H segregated at the Σ5 (310)[001] symmetric tilt grain boundary in fcc Cu, preferred interstitial site, areal solute density 1/0.81 nm⁻²; r2SCAN meta-GGA (remark: this method missed its lab check); impurity segregation energy, bulk Cu interstitial site as zero (negative = exothermic segregation) -0.23 eV